First-principles data

amorphous In-Ga mixed oxide with a molar In-to-Ga ratio of 2:1, O atom (bonded to 3 In and 1 Ga; 2.92 Å from the defect) at an O vacancy (charge 0; the missing O was bonded to 1 In and 2 Ga; nearest metals Ga at 1.7 Å, Ga at 2.0 Å, In at 2.4 Å, In at 2.9 Å and Ga at 3.7 Å) | LAK on r2SCAN geometries (remark: such values missed their lab check; a learned potential made the glass; it may ionize in a larger cell) | quadrupole coupling C_Q of ¹⁷O: 3.11 MHz
monoclinic ZrO2 (P2_1/c), Al-Si pair (Al_Zr–Si_Zr), charge 0, spin 1/2, about C1 symmetry, nucleus: Al with 6 O at 1.87 to 2.02 Å, part of the defect, 4.98 Å from the atom with the most spin | PBEsol on HSE06 geometries (remark: a lower, rearranged state exists; the isotropic part lacks core polarization) | isotropic ²⁷Al hyperfine coupling a: 0.34 MHz | axial ²⁷Al hyperfine coupling b (A∥ = a + 2b): 0.31 MHz
HfZrO4 (P21), Sr on Hf's site, an ordered alloy, in the growth that favours it most, with chemical potentials relative to the elements of -5.72 eV for Sr and -9.21 eV for Hf | r2SCAN with HSE06 band edges + a polaron self-interaction correction (remark: not checked against measurements) | formation energy with Fermi level at valence band top (charge -1): 5.19 eV
gas-phase [Ni(tmeda)Cl2] + Cl ⟶ [Ni(CH3N(CH2)CH2CH2N(CH3)CH3)Cl2] + HCl, tmeda: tetramethylethylenediamine | PBE0-D3(BJ)//ωB97X-D3(BJ) (remark: the same calculation in ωB97M-V missed its lab check on transition metals' reaction enthalpies; spin-contaminated) | reaction enthalpy at 298 K: -91.4 kJ/mol
titanium boride (TiB2) (P6/mmm), Cl at an interstitial site, Cl incorporated from HCl with loss of H2, at its preferred site coordinated to 1 B and 3 Ti | r2SCAN+rVV10 on rescaled r2SCAN geometries (remark: not checked against measurements) | solution energy (without zero-point energy): 12.85 eV | solution energy (with zero-point energy from r2SCAN): 12.90 eV
ordered In0.25Al0.75As (P-43m), Mg at an interstitial site, ordered alloy | r2SCAN (remark: the guest may have taken a host atom's site) | Bader charge of the Mg atom (defect charge 0): 1.58 e
(0001) face of β-Si3N4 bearing 6.0 NH2 and 6.0 NH per 100 Å², reaction Ga-N-H* + Ti(NMe2)4 → Ga-N-Ti(NMe2)3* + HNMe2 (next cycle's ligand exchange; following N-H* + GaMe3 → N-GaMe2* + CH4 and then N-GaMe2* + NH3 → N-GaMe(NH2)* + CH4 and then N-GaMe(NH2)* + NH3 → N-Ga(NH2)2* + CH4; the grafted Ga is bonded to one N and one NH2 of the surface), 1.50 nm² supercell | r2SCAN+rVV10 | calculated gap of the thin slab with its surface states (before the step): 3.75 eV | calculated gap of the thin slab with its surface states (at the transition state): 2.28 eV | calculated gap of the thin slab with its surface states (after the step, with any gaseous product gone): 3.15 eV
cleavage of SiH2Cl2* into SiHCl2* and H* on CoSi(100) with Co/Si termination and 1.9 preadsorbed EtCp per nm², surface cell area 1.56 nm² | optB88-vdW//rev-vdW-DF2 (remark: not checked against measurements; it may split as it lands) | reaction energy (each species adsorbed separately): 0.26 eV
Ru(0001) with no preadsorbed species, band of the rock of CH3 bonded to C (mixed with the C-C stretch of CH3 bonded to C; the 3rd highest in wavenumber of 5 such; 4 modes per cell) at the reacting site after the step SiH3(NiPr2) → SiH3* + NiPr2*, cell area 1.0 nm² | rev-vdW-DF2 (remark: not checked against measurements; the product may have lower forms) | infrared intensity (per cell, field normal to the surface): 3.7 km/mol
intermediate, Si-O cleavage in Si(CH3)2(OH)-OSi(OH)3 by H2F3⁻ (aq), low-k OSG cluster model, 3 further explicit waters, etchant at 1 mol/L, associative path; at this point: adduct | ωB97M-V/SMD//B3LYP-D4 | Si-O Wiberg bond order (bond to the leaving group): 0.32 | intrinsic atomic orbital charge on the central Si: 1.70 e | intrinsic atomic orbital charge on the leaving O: -0.88 e | Si-F Wiberg bond order (new bond): 0.43
SiH3 adsorbed on Si-terminated C54-TiSi2(111) precovered with 15.4 F per nm², 1.36 nm² cell | rev-vdW-DF2 (remark: the surface itself rearranges; the layer rearranges into a lower form than its reference; the layer has a lower arrangement that the search missed; may include a further rebuilding of the surface) | net Bader charge on the adsorbate: 0.33 e | work function change on adsorption: -0.23 eV | highest harmonic wavenumber of the adsorbate: 2198 cm-1
wurtzite GaN (P6_3mc), B-Li pair (B_Ga–Li_Ga), C1-symmetric defect with net charge -2 | PBEsol at r2SCAN's lattice (remark: further local modes may be missing) | bond length B-N (the shortest at the defect): 1.561 Å
wet-etch step in which HCl in water breaks the Ga-As bond of the GaAs cluster model Ga(OH)2(H2O)-AsH2, 3 additional explicit water molecules, 1 M preassociated etchant, incoming ligand binds to the metal first | ωB97M-V/C-PCM//B3LYP-D4 (remark: this method missed its lab check; includes the metal's uptake of water; the metal may hold too few waters) | Gibbs energy of the reactant complex relative to the separated reactants (25 °C): -33.0 kJ/mol | Gibbs energy of the first transition state relative to the separated reactants (Ga-Cl forms, 25 °C): -28.3 kJ/mol | Gibbs energy of the first intermediate relative to the separated reactants (with the bond whole and a new group other than water on the metal, 25 °C): -68.3 kJ/mol | Gibbs energy of the second transition state relative to the separated reactants (H transfer, 25 °C): 25.1 kJ/mol | Gibbs energy of the second intermediate relative to the separated reactants (with the bond whole and a new group other than water on the metal, 25 °C): -20.9 kJ/mol | Gibbs energy of the product complex relative to the separated reactants (25 °C): -44.7 kJ/mol
bare Ge(100), with buckled dimers (p(2×2)), surface Ge atom (bonded to 2 Ge, and to C of the adsorbate; level with the adsorbate-free surface's top heavy atom) beside reacted CH2 (inserted into a surface Ge-Ge bond), coverage 0.78 per nm² | PBEsol ΔSCF on r2SCAN+rVV10 geometries (remark: a 3p hole stands in for the 3d one; other products may be lower) | core-level Ge 3d5/2 binding energy (from the vacuum level of the adsorbate-free surface, calibrated to one measured line): 33.57 eV | core-level Ge 3d5/2 binding-energy shift (relative to the substrate's own line): -0.25 eV
OH-terminated α-cristobalite SiO2(101) with 4.9 OH nm⁻² as single silanols, reaction O-GaMe2* + glycol → O-GaMe(OCH2CH2OH)* + CH4 (co-reactant's ligand exchange; following O-H* + GaMe3 → O-GaMe2* + CH4; the grafted Ga is bonded to one O and one OH of the surface), 1.63 nm² supercell | r2SCAN+rVV10 | Ga-O distance at the transition state (a bond that the reaction forms): 2.00 Å | H-O distance at the transition state (a bond that the reaction forms): 1.24 Å | H-C distance at the transition state (a bond that the reaction forms): 1.36 Å | O-H distance at the transition state (a bond that the reaction breaks, shorter of two): 1.16 Å | O-H distance at the transition state (a bond that the reaction breaks, longer of two): 1.28 Å | Ga-C distance at the transition state (a bond that the reaction breaks): 2.12 Å
monolayer H-WTe2 on a polar α-In2Se3-type Ga2S3 monolayer, 1×1 on 1×1 cells, the polar layer strained to fit, the polar layer's dipole away from H-WTe2, which lies on its sixfold side | rev-vdW-DF2 (remark: not checked against measurements; rough, as the gap is nearly or fully closed) | valence band maximum relative to the vacuum above: -4.937 eV | conduction band minimum relative to the vacuum above: -4.810 eV